Simulation summary

Compound  Space group  Method  Result  measured
ScNi4Sn  #216  r2SCAN  D_calc 8.29 g/cm³; energy relative to the most stable decomposition products -20 meV per atom; cohesive energy per atom 4.67 eV atom⁻¹; DOS at EF 0.72 per eV per atom  -
AgGa(SeO4)2  #148  r2SCAN+rVV10  D_calc 5.29 g/cm³; energy relative to the most stable decomposition products 16 meV per atom; cohesive energy per atom 3.79 eV atom⁻¹  -
Ti3GeO8  C222  r2SCAN+U  D_calc 4.24 g/cm³; energy relative to the most stable decomposition products 29 meV per atom  -
PtIrO4  #65  r2SCAN  D_calc 11.56 g/cm³; energy relative to the most stable decomposition products 29 meV per atom; cohesive energy per atom 4.79 eV atom⁻¹; DOS at EF 0.32 per eV per atom  -
Ag2MgSiSe3S  #8  r2SCAN  D_calc 4.60 g/cm³; energy relative to the most stable decomposition products 54 meV per atom; cohesive energy per atom 3.47 eV atom⁻¹  -
MnFe3Al4  #123  r2SCAN  D_calc 5.26 g/cm³; energy relative to the most stable decomposition products 6 meV per atom; cohesive energy per atom 4.21 eV atom⁻¹; DOS at EF 0.40 per eV per atom  -
PdP2  #15  r2SCAN  D_calc 5.52 g/cm³; energy relative to the most stable decomposition products -166 meV per atom; cohesive energy per atom 4.12 eV atom⁻¹  density 5.638 g/cm³ (x-ray)
ThNi2Ge2  #139  r2SCAN  D_calc 9.81 g/cm³; energy relative to the most stable decomposition products 21 meV per atom; cohesive energy per atom 5.32 eV atom⁻¹; DOS at EF 0.50 per eV per atom  -
FeCrO3  R3c  r2SCAN  D_calc 5.29 g/cm³; energy relative to the most stable decomposition products 11 meV per atom; cohesive energy per atom 5.39 eV atom⁻¹  FeCrO3 (R-3c): density 5 g/cm³
LiMgN  #62  r2SCAN+rVV10  D_calc 2.44 g/cm³; energy relative to the most stable decomposition products -63 meV per atom; cohesive energy per atom 3.55 eV atom⁻¹  LiMgN (antifluorite type): density 2.41 g/cm³
Cu3Au-type Ni3In  -  r2SCAN  D_calc 9.55 g/cm³; energy relative to the most stable decomposition products 71 meV per atom; cohesive energy per atom 4.13 eV atom⁻¹; DOS at EF 0.67 per eV per atom  -
Sb4Se3SI4  Pm  r2SCAN+rVV10  D_calc 5.54 g/cm³; energy relative to the most stable decomposition products 2 meV per atom; cohesive energy per atom 2.72 eV atom⁻¹  -